{"formula": "cubic C4Cr3Nb", "sg": "Pm-3m, No. 221", "xc": "DFT (PBEsol)", "mean atomic volume [A^3/atom]": 9.2}
{"formula": "monoclinic Bi5La6Sb", "sg": "C2/m, No. 12", "xc": "PET-OMat-S (machine-learned potential)", "mean atomic volume [A^3/atom]": 36.7}